According to r2SCAN on HSE06 geometries, a lithium–magnesium defect pair (Li_Ga–Mg_Ga) in Ga1 N1 (charge -1, spin 1, about Cs symmetry, nucleus: Ga with 4 N at 1.92 to 1.96 Å, 5.13 Å from the atom with the most spin) has a quadrupole coupling eQVzz/h of ⁶⁹Ga of 11.3 MHz and a net spin on the atom (in its Voronoi cell) of -0.005 electrons.
According to r2SCAN on HSE06 geometries, Li on Ga's site next to a vacancy of O in β-Ga2O3 (C2/m) (charge +2, spin 1, on the Ga site with 4 O at a mean 1.84 Å and the O site with 3 Ga at a mean 1.91 Å, about Cs symmetry, nucleus: Ga with 6 O at 1.92 to 2.06 Å, 2.02 Å from the atom with the most spin, mean of 2 alike) (remark: the sign means little, as η is near 1) has a quadrupole coupling eQVzz/h of ⁶⁹Ga of 10.7 MHz.